Simulation summary

## InSbSe (Cm, No. 8)
r2SCAN+rVV10 results
rms displacement u_rms of Se along [100] at T = 298 K: 0.143 Å
root mean square displacement (RMSD) of Se along the crystallographic b axis at 298 K: 0.108 Å
square root of the c-axis mean-square displacement (MSD) of Se at 298 K: 0.131 Å

## TiFe14Ge (Cmmm)
r2SCAN + spin-orbit coupling results
anisotropy constant K: 0.24 MJ/m³
magnetic anisotropy energy (MAE): 0.021 meV per magnetic atom
magnetic anisotropy field HK: 0.29 T
magnetic hardness parameter κ: 0.27
theoretical maximum energy product: 412 kJ/m³

## SnCeOS2 (P4/nmm, No. 129)
r2SCAN results
real part of the dielectric constant at a wavelength of 633 nm: 7.6
Im(ε) at 633 nm: 2.5

## Cu(111) bonded to SiO2(111) (α-cristobalite type)
r2SCAN+rVV10 results
equilibrium interface separation deq: 2.63 Å

## La2O2(SO4) (C2/c)
GW (G₀W₀@r2SCAN) results
calculated minimum vertical gap between the valence and conduction bands: 7.73 eV
calculated band gap including spin-orbit coupling: 7.62 eV
calculated minimum direct band gap with spin-orbit coupling: 7.71 eV
experiment: band gap = 5.3 eV (monoclinic)

## Ca3PtZn intermetallic (P2_1/c, No. 14)
r2SCAN results
main component Vzz of the EFG tensor at Pt: -19.5 ×10²¹ V/m²
electric field gradient asymmetry η at the platinum nucleus: 0.88

## Hg2SiF6 (P-1, No. 2)
r2SCAN+rVV10 results
main component Vzz of the EFG tensor at Hg: -32.4 ×10²¹ V/m²
electric field gradient asymmetry η at the mercury nucleus: 0.24
absolute value of eQV_zz/h at the mercury nucleus: 303 MHz
max. NQR freq. (Hg): 153 MHz

## CoNi9Ga2 (P4/mmm)
r2SCAN + spin-orbit coupling results
anisotropy constant K: 0.28 MJ/m³
magnetic anisotropy energy (MAE): 0.039 meV per magnetic atom
magnetic anisotropy field HK: 1.2 T
magnetic hardness parameter κ: 1.04
theoretical maximum energy product: 65 kJ/m³

## protactinium chloride (PaCl3) (Cmcm, No. 63)
r2SCAN+rVV10 results
mean atoms-in-molecules (AIM) charge on Pa: 2.11 e
mean atoms-in-molecules (AIM) charge on Cl: -0.70 e

## Cd2K3SbO6 (C2/m, No. 12), substitutional Ba impurity at the K site, 4g position, fractional coordinates 0, 0.32, 0, growth environment where the defect forms most readily
r2SCAN with HSE06 band edges results
formation energy ΔEf with the Fermi level at the center of the bandgap: -0.07 eV

## NaAg2OsBr8 (P2/m), 189Os Mössbauer spectrum
r2SCAN+rVV10 results
Os quadrupole interaction eQV_zz: 11.49 mm/s
main component Vzz of the EFG tensor at Os: 16.1 ×10²¹ V/m²
electric field gradient asymmetry η at the osmium nucleus: 0.47

## Co4Au2Si7 (C2/m)
r2SCAN results
main component Vzz of the EFG tensor at Au: -31.7 ×10²¹ V/m²
electric field gradient asymmetry η at the gold nucleus: 0.90
absolute value of eQV_zz/h at the gold nucleus: 419 MHz
max. NQR freq. (Au): 236 MHz

## SnSe0.75Te0.25 (Pnma), random alloy
HSE06 results
calculated band gap bowing parameter: 0.16 eV

## monoclinic lanthanum dititanate, geometry optimized with r2SCAN
G₀W₀@PBE results
calculated minimum vertical gap between the valence and conduction bands: 4.62 eV
experiment: band gap = 3.8 eV (monoclinic perovskite)

## CdCN2(01-12)/BiOCl(001)
r2SCAN+rVV10 with HSE06 band edges results
remark: this method missed its lab check
barrier height for electrons going from the substrate to the film: 3.47 eV

## La8CoIrPd2 intermetallic (P2/m, No. 10), 193Ir Mössbauer spectrum
r2SCAN results
quadrupolar splitting for Ir: -3.89 mm/s
main component Vzz of the EFG tensor at Ir: -22.4 ×10²¹ V/m²
electric field gradient asymmetry η at the iridium nucleus: 0.90